Calculated properties

At the DFT-PBEsol level, a neutral vacancy on the germanium sublattice (site 3 of 7) in orthorhombic ordered Sn0.3Ge0.7 (Imm2, #44) (Sn-rich limit, 30-atom supercell) shows a formation enthalpy of 2.15 eV.

According to DFT (LDA), a neutral vacancy on the fluorine sublattice (site 3 of 3) in monoclinic ScInCrF6 (C2, #5) (supercell size: 27 atoms, reference: pure elements) (remark: doubtful: it includes the strain energy of another functional's geometry) has a formation enthalpy of 5.96 eV.

According to r2SCAN+D3(BJ), a neutral sulfur-on-tin antisite defect (next to 2 S and 4 Se) in monoclinic ZrSn2SSe5 (Cm, #8) (supercell size: 27 atoms, reference: pure elements) has a formation enthalpy of 2.51 eV.

At the DFT (LDA) level, a neutral rhodium-on-gallium antisite defect in hexagonal Mg3RhPd2Ga3 (P-62m, #189) (supercell size: 27 atoms, reference: pure elements) (remark: doubtful: it includes the strain energy of another functional's geometry) shows a formation enthalpy of 1.04 eV.

At the DFT-PBEsol level, a neutral N vacancy (site 3 of 5) in Nb6WC2N5 (P1) (28-atom cell, from the pure elements) shows a formation enthalpy of 4.20 eV.

At the PET-MAD-S 1.6 (machine-learned potential) level, a neutral yttrium-on-platinum antisite defect (site 1 of 4) in monoclinic Y3Pt8Cu (Cm, #8) (supercell size: 36 atoms, reference: pure elements) shows a formation enthalpy of 0.10 eV.

At the vdW-DF2 level, a neutral vacancy on the arsenic sublattice (site 1 of 4) in monoclinic ordered In0.8Ga0.2As0.8Sb0.2 (Cm, #8) (supercell size: 30 atoms, reference: pure elements) (remark: doubtful: it includes the strain energy of another functional's geometry) shows a formation enthalpy of 1.15 eV.

According to TM, a neutral molybdenum-on-tungsten antisite defect (next to 7 Mo and 1 W) in orthorhombic ordered W0.1875Mo0.8125 (Amm2, #38) (Mo-rich limit, 32-atom supercell) (remark: doubtful: it includes the strain energy of another functional's geometry) has a formation enthalpy of 0.00 eV.

At the DFT-PBEsol level, a neutral vacancy on the copper sublattice in tetragonal CsNa2CuO2 (I4/mmm, #139) (supercell size: 30 atoms, reference: pure elements) shows a formation enthalpy of 1.43 eV.

According to DFT-HSE06, a neutral vacancy on the zirconium sublattice in cubic ZrNbW4 (F-43m, #216) (supercell size: 24 atoms, reference: pure elements) (remark: doubtful: it includes the strain energy of another functional's geometry) has a formation enthalpy of 6.31 eV.

At the DFT-PBEsol level, a neutral Cu-on-Ge antisite in CuTiGe (P63mc) (36-atom cell, from the pure elements) shows a formation enthalpy of 1.03 eV.

At the PET-OMat-S (machine-learned potential) level, a neutral lithium interstitial in trigonal HfNbPtS6 (P3m1, #156) (supercell size: 36 atoms, reference: pure elements) (remark: doubtful: it includes the strain energy of another functional's geometry) shows a formation enthalpy of -1.82 eV.

According to DFT-HSE06, a neutral vacancy on the carbon sublattice (site 2 of 6) in trigonal GeSi3C3Sn (P3m1, #156) (supercell size: 48 atoms, reference: pure elements) (remark: doubtful: it includes the strain energy of another functional's geometry) has a formation enthalpy of 2.94 eV.

According to DFT-r2SCAN, a neutral vacancy on the phosphorus sublattice (site 1 of 3) in trigonal GaAl5P6 (P31m, #157) (supercell size: 36 atoms, reference: pure elements) (remark: doubtful) has a formation enthalpy of 4.36 eV.

At the DFT-PBEsol level, a neutral vacancy on the oxygen sublattice (site 4 of 4) in tetragonal Ba3Fe2SnO9 (P4/mmm, #123) (supercell size: 30 atoms, reference: pure elements) shows a formation enthalpy of 1.64 eV.

At the DFT-HSE06 level, a neutral vacancy on the ruthenium sublattice (site 2 of 2) in rhombohedral LaBiRu2O6 (R3, #146) (supercell size: 30 atoms, reference: pure elements) (remark: doubtful: it includes the strain energy of another functional's geometry) shows a formation enthalpy of 1.34 eV.